Calculated properties

When a neutral Ta vacancy (V_Ta) (site 1 of 2) in sodium strontium tantalum oxide NaSr2Ta3O9 (P-3m1) (30-atom cell) is calculated with EV93, the density of states within about 0.4 eV of the Fermi energy is 0.408 states/eV per atom.
When a substitutional Ca impurity at the Y site (Ca_Y) in intermetallic Y2IrNi (Fm-3m) (1 in 16) is calculated with hybrid DFT (HSE06), the density of states within about 0.4 eV of the Fermi energy is 0.408 states/eV per atom.
When a substitutional Sb impurity at the Sc site (Sb_Sc) in ScTe (scandium monotelluride) (P6_3/mmc) (1 in 16) is calculated with r2SCAN+SOC, the density of states within about 0.4 eV of the Fermi energy is 0.671 states/eV per atom.
When C substituting for N in GaAlNP (P-4m2) (1 in 8) is calculated with r2SCAN-L, the density of states within about 0.4 eV of the Fermi energy is 0.195 states/eV per atom.
When intermetallic VCr2Mn (I4/mmm) is calculated with optB86b-vdW, the density of states within about 0.4 eV of the Fermi energy is 0.806 states/eV per atom.
We ran DFT-PBEsol on MoRuRhCo (Pmm2) and found that its density of states within about 0.4 eV of the Fermi energy is 0.883 states/eV per atom and its mixing enthalpy with respect to Pmm2 MoRu2Co and Pmm2 MoRh2Co is -10.31 meV/atom.
We ran DFT-PBEsol on W2MoGe2Si4 (I4mm) and found that its density of states within about 0.4 eV of the Fermi energy is 0.175 states/eV per atom.
We ran hybrid DFT (HSE06) on a neutral Mg-on-La antisite (Mg_La) in intermetallic CaMg2LaAg4 (R-3m) (32-atom cell) and found that its density of states within about 0.4 eV of the Fermi energy is 0.454 states/eV per atom.
We ran DFT-PBEsol on a neutral Mg vacancy (V_Mg) in intermetallic MgFeRhPt (F-43m) (32-atom cell) and found that its density of states within about 0.4 eV of the Fermi energy is 0.802 states/eV per atom, its spin polarization near the Fermi level is -70.96 %, its total spin moment per cell is 34 μB and its largest on-site spin moment is 3.303 μB.
When a substitutional Ag impurity at the Rh site (Ag_Rh) in intermetallic HfRhNi4 (F-43m) (1 in 4) is calculated with hybrid DFT (HSE06), the density of states within about 0.4 eV of the Fermi energy is 0.583 states/eV per atom.
When the hafnium vanadium germanide Hf2VGe2 (P4/mbm) is calculated with mBEEF, the density of states within about 0.4 eV of the Fermi energy is 0.581 states/eV per atom.
We ran TASK on intermetallic BaPdMnGa (Cm) and found that its density of states within about 0.4 eV of the Fermi energy is 0.391 states/eV per atom, its spin polarization near the Fermi level is 19.77 % and its largest on-site spin moment is 4.213 μB.
We ran DFT (r2SCAN) on Ti2In (I4/mmm) and found that its density of states within about 0.4 eV of the Fermi energy is 0.844 states/eV per atom, its C11 is 110.0 GPa, its C12 is 143.4 GPa, its C13 is 95.60 GPa, its C33 is 141.9 GPa and its C44 is 112.0 GPa.
We ran rev-vdW-DF2 on a neutral Se self-interstitial (Se_i) in lanthanum lead selenide La5Pb3Se (P6_3/mcm) (36-atom cell) and found that its density of states within about 0.4 eV of the Fermi energy is 0.672 states/eV per atom.
When a neutral Sn-on-Au antisite (Sn_Au) (site 3 of 4) in intermetallic Au9Ag2Sn (P4/mmm) (24-atom cell) is calculated with DFT (r2SCAN), the density of states within about 0.4 eV of the Fermi energy is 0.288 states/eV per atom.
When Sb substituting for Bi in Au7Bi (Fm-3m) (1 in 4) is calculated with r2SCAN+D3(BJ)-ATM+SOC, the density of states within about 0.4 eV of the Fermi energy is 0.329 states/eV per atom.
We ran r2SCAN+SOC on a substitutional La impurity at the Sr site (La_Sr) (next to 5 Ga and 2 Ge) in strontium gallium germanide Sr4Ga3Ge (Pmm2) (1 in 16) and found that its density of states within about 0.4 eV of the Fermi energy is 0.626 states/eV per atom.
We ran SOGGA on a neutral B interstitial in BaRuRhP2 (I-4m2) (25-atom cell) and found that its density of states within about 0.4 eV of the Fermi energy is 0.338 states/eV per atom.
When a substitutional Bi impurity at the Si site (Bi_Si) (4-fold site) in strontium palladium zinc silicide Sr2Pd4ZnSi3 (P-4m2) (1 in 12) is calculated with rev-vdW-DF2, the density of states within about 0.4 eV of the Fermi energy is 0.498 states/eV per atom.
When the nickel molybdenum boride NiMoB (P4/nbm) is calculated with DFT (r2SCAN), the density of states within about 0.4 eV of the Fermi energy is 0.712 states/eV per atom.
When a neutral Rh vacancy in Ca2RhIn3 (P63/mmc) (36-atom cell) is calculated with BEEF-vdW, the density of states within about 0.4 eV of the Fermi energy is 0.532 states/eV per atom.
We ran rMS-RPBEl on a neutral Se vacancy (site 2 of 2) in TiPt2S2Se4 (P-3m1) (36-atom cell) and found that its density of states within about 0.4 eV of the Fermi energy is 0.347 states/eV per atom.
When a substitutional Mn impurity at the Ni site (Mn_Ni) in L12 Ni3In (4.17% Mn) is calculated with DFT-PBEsol, the density of states within about 0.4 eV of the Fermi energy is 1.078 states/eV per atom, the spin polarization near the Fermi level is -21.47 %, the total spin moment per cell is 8.498 μB and the largest on-site spin moment is 3.377 μB.
When a substitutional Cd impurity at the Al site (Cd_Al) (5-fold site) in intermetallic BaZnAl3 (I4mm) (1 in 15) is calculated with hybrid DFT (HSE06), the density of states within about 0.4 eV of the Fermi energy is 0.324 states/eV per atom.
We ran DFT-PBEsol on a substitutional Au impurity at the Al site (Au_Al) in AlB2 (aluminum diboride) (P6/mmm) (4.17% Au) and found that its density of states within about 0.4 eV of the Fermi energy is 0.135 states/eV per atom.
We ran hybrid DFT (HSE06) on intermetallic Ni3CuAl4 (Pmmm) and found that its density of states within about 0.4 eV of the Fermi energy is 0.247 states/eV per atom.
When intermetallic Sc3Ru2Ir (P4/mmm) is calculated with DFT (r2SCAN), the density of states within about 0.4 eV of the Fermi energy is 0.628 states/eV per atom.
We ran SG4 on a substitutional O impurity at the N site (O_N) in HfN (hafnium nitride) (P6_3/mmc) (1 in 16) and found that its density of states within about 0.4 eV of the Fermi energy is 0.205 states/eV per atom.
We ran hybrid DFT (HSE06) on a substitutional Ge impurity at the Al site (Ge_Al) in V-phase Sc2AlSi2 (1 in 6) and found that its density of states within about 0.4 eV of the Fermi energy is 0.325 states/eV per atom.
When intermetallic MgLa4Zn3 (Pmmm) is calculated with DFT (r2SCAN), the density of states within about 0.4 eV of the Fermi energy is 0.946 states/eV per atom.
When a substitutional Ge impurity at the C site (Ge_C) in LuB2C (Pbam) (1 in 8) is calculated with HISS, the density of states within about 0.4 eV of the Fermi energy is 0.141 states/eV per atom.
We ran DFT (r2SCAN) on a neutral Ni vacancy in CoPtNiSi6 (P3m1) (36-atom cell) and found that its density of states within about 0.4 eV of the Fermi energy is 0.219 states/eV per atom.